First-principles data

compound & space group & case & theory & remark & lowest diagonal component of the elastic dipole tensor in its principal axes, for charge state -1 and a Fermi level at the valence band edge (positive if it swells the crystal) [eV] & P_2 (principal elastic dipole components ordered P_1 ≤ P_2 ≤ P_3, positive = expansive), q = -1, E_F = E_VBM [eV] & highest principal component of the elastic dipole tensor, P_max (charge state -1, Fermi level at the valence band maximum, positive for expansion of the host) [eV] \\
\hline
alpha-alumina & R-3c & Pt incorporated on the Al sublattice, most stable configuration of each charge state & DD-r2SCAN & the supercell may bias an open shell's anisotropy; not checked against measurements & 14.2 & 25.5 & 25.5 \\